## gas-phase reaction TaF4Cl → TaF3Cl + F
ωB97M-V//PBE0-D3(BJ) results
BDE at 298 K: 562.1 kJ/mol
reaction Gibbs energy, Δ_rG, at T = 298 K and p = 1 bar: 517 kJ/mol
reaction Gibbs energy, Δ_rG, at T = 500 K and p = 1 bar: 485 kJ/mol
reaction Gibbs energy, Δ_rG, at T = 700 K and p = 1 bar: 454 kJ/mol

## 4H-silicon carbide in P6_3mc, no. 186, S incorporated on the C sublattice, on the hexagonal site of C, net spin 1 μB at charge +1 and 0 μB at charge 0
DD-r2SCAN results
ΔQ in the one-dimensional configuration coordinate diagram (+1/0): 1.16 amu^½ Å
max. atomic displacement, +1/0: 0.17 Å

## unsupported 8-cation-layer (011) slab cleaved from ferroelectric o-ZrO2 (Pca21), polar axis c, with 4 H2O taken up on each face per 38 Å² cell
one-shot HSE06 on r2SCAN+rVV10 orbitals and geometries results
remark: not checked against measurements; includes the effect of the field from its faces' net charge
surface excess energy per unit area relative to the parent crystal and gaseous H2O at 0 K, averaged over both sides: -0.210 J/m²
ΔE vs. bulk m-phase (P21/c) and free H2O at 0 K: 0.3 meV per cation

## Ti(CH3CH(CH3)O)(NH) on the mixed N/Ti termination of TiN(100)
rev-vdW-DF2 results
nearest surface N distance from adsorbate Ti: 1.89 Å
shortest Ti-Ti bond length at the adsorbate/surface interface: 2.83 Å
nearest surface Ti distance from adsorbate O: 2.20 Å
nearest surface Ti distance from adsorbate N: 2.06 Å
C–C bond length in the adsorbate: 1.52 Å
d(Ti–O) in the adsorbate: 1.95 Å